Simulation summary

[AM05] CsCl-type nickel monoaluminide: DOS within ~0.4 eV of EF = 0.441 states/eV per atom
[optB86b-vdW] trigonal Ti3Ta3Al2C4 [P-3m1]: DOS within ~0.4 eV of EF = 0.313 states/eV per atom
[vdW-DF-C09] orthorhombic NbCo2 [Immm]: DOS within ~0.4 eV of EF = 1.386 states/eV per atom, spin polarization P close to the Fermi level = -32.63 %, largest atomic spin magnetic moment = 0.755 μ_B
[DFT-PBEsol] triclinic SrAuIn [P-1]: DOS within ~0.4 eV of EF = 0.537 states/eV per atom, maximum phonon frequency at Γ (simulation cell) = 144.1 cm^-1